Hf2RuPdBi2 [I-42d] | r²SCAN (remark: doubtful: it includes the strain energy of another functional's geometry) | formation energy from the elements: -0.5 eV atom⁻¹
Mg3MnN3 [Cmcm], C substituting for N (6-fold site), 1 in 12 | GGA-PBEsol | ΔE_sub: 2.6 eV
K₂NaScF₆, film, in (100) orientation,, film thickness ~12 Å | r²SCAN | CBM depth below vacuum: 1.4 eV
Fe₅Rh, film, in (100) orientation,, thickness ~13 Å, Ni replacing the outermost Fe atoms | GGA-PBEsol | net magnetization: 1.9 μB/atom